At the GGA-PBEsol level, chalcopyrite AlCuS2 (space group I-42d) (+3% biaxial strain in the (110) plane, other dimensions held) shows a strain energy per atom of 20.12 meV per atom and a mean in-plane stress σ_∥ (positive = tensile) of 5.580 GPa.

According to PET-MAD-S 1.6 (machine-learned potential), skutterudite IrSb3 (-0.8% biaxial strain in the (111) plane) has a strain energy per atom of 1.774 meV per atom and a mean in-plane stress σ_∥ (positive = tensile) of -1.391 GPa.